Calculations on gaseous LaF (name: lanthanum monofluoride) with ωB97M-V//ωB97X-D3(BJ) yield a La 5d weight in the excess-electron MO of the relaxed anion of 86 %, a La 6s weight in the excess-electron MO of the relaxed anion of 7 %, a weight of the relaxed anion's excess-electron orbital outside the span of the occupied free-atom shells of 7 % and a r_rms of the extra electron's orbital in the relaxed anion of 2.0 Å.
With ωB97M-V//ωB97X-D3(BJ), we obtain for gaseous LaCl3(SMe2) (name: trichloro(dimethyl sulfide)lanthanum) a La 5d weight in the excess-electron MO of the relaxed anion of 50 %, a La 6s weight in the excess-electron MO of the relaxed anion of 29 %, a weight of the relaxed anion's excess-electron orbital outside the span of the occupied free-atom shells of 14 % and a r_rms of the extra electron's orbital in the relaxed anion of 2.4 Å.
Calculations on gaseous LaI2(OH) (name: hydroxodiiodolanthanum) with ωB97M-V//ωB97X-D3(BJ) yield a La 5d weight in the excess-electron MO of the relaxed anion of 46 %, a La 6s weight in the excess-electron MO of the relaxed anion of 41 %, a weight of the relaxed anion's excess-electron orbital outside the span of the occupied free-atom shells of 12 % and a r_rms of the extra electron's orbital in the relaxed anion of 2.4 Å.